ScSb3Te6 [R-3m], scheme: MBD-FI, parts: layers by HSE06+MBD-FI (on r2SCAN+rVV10's structures, with its gain from restacking) -> interlayer binding energy (HSE06+MBD-FI) 16.0 meV/Å²
Ge2Te3 [C2], scheme: MBD-FI, parts: layers by HSE06+MBD-FI (on r2SCAN's structures) -> interlayer binding energy (HSE06+MBD-FI) 12.7 meV/Å²
ZrSiTe [P4/nmm], scheme: MBD-FI, parts: layers by HSE06+MBD-FI -> interlayer binding energy (HSE06+MBD-FI) 30.1 meV/Å²